{"compound": "amorphous SiO2 with 4.1 OH per nm²", "system": "reaction O-H* + MoO2Br2 → O-MoO2Br* + HBr at a full inhibitor layer of acetic acid (bound by AcOH + OH* → C2H3O2* + H2O; 3.4 per nm²), 1.45 nm² cell", "method": "r2SCAN+rVV10", "remark": "not checked against measurements; one patch of a glass that a learned potential made; the slab has a lower form", "TS energy relative to separated reactants [eV]": 0.63, "activation energy E_a referenced to the adsorbed state [eV]": 1.52, "transition-state destabilization by the inhibitor (positive if raised), inhibited minus uninhibited surface at their respective best sites [eV]": 0.68, "reaction energy before product desorption, relative to the separated reactants [eV]": -0.30, "ΔE_r for non-interacting reactants going to non-interacting products [eV]": 0.05}